Simulation summary

a free-standing (011)-oriented film of polar orthorhombic HfO2 (Pmn21, 5 cation layers thick) (indexed on a 3.4 × 5.1 × 3.8 Å cell, at -1.5% biaxial strain, bare, faces named by its polarization as cut) was studied in r²SCAN+rVV10 (remark: not checked against measurements), where its energy of the equally strained parent crystal relative to the unstrained bulk monoclinic (P21/c) phase equals 128.8 meV per cation.